Calculated properties

compound, space group, theory, remark, formation enthalpy [eV atom⁻¹]
Y2CoReCSi2, Cm, r2SCAN, -, -0.72
SeSnTe4Zn4, Cm, LDA, doubtful: it includes the strain energy of another functional's geometry, -0.30
ordered In0.5Ga0.5P0.25Sb0.75, R-3m, SevenNet-0 (machine-learned potential), -, -0.01
CdPb2Pd3Y3, Amm2, r2SCAN, -, -0.80